| formula | space group | method | result |
|---|---|---|---|
| Ca2Pd2Sn | C2/c, No. 15 | HSE06 hybrid DFT | theoretical bandgap 0.00 eV |
| PaNF | R-3m | r²SCAN shifted to the HSE06 gap | ordinary refractive index at 589 nm 1.24; n (E ∥ c, λ = 589 nm) 1.88 |
| CaTeF6 | C2/m, No. 12 | r2SCAN meta-GGA | r2SCAN Eg w/o SOC 4.86 eV |
| CaAg4Cl6 | Cm, No. 8 | r²SCAN+rVV10 | ΔEf -1.18 eV/atom |
| Ca3Pd4As4 | Pmmm, No. 47 | r2SCAN meta-GGA | ΔEf -0.96 eV/atom |
| Cu6Si | R-3m, No. 166 | r2SCAN meta-GGA | density of states at the Fermi level 0.27 per eV per atom |
| Ba4Pt3Ag | Pmm2, No. 25 | r2SCAN meta-GGA | R(450 nm) 42 %; R(550 nm) 41 %; R(633 nm) 41 %; R(650 nm) 41 % |
| Sc6IrCu5 | Cmmm, No. 65 | r2SCAN meta-GGA | spectral width of the hyperbolic regime 0.00 eV; average interband ε₂ between 800 and 2500 nm 22 |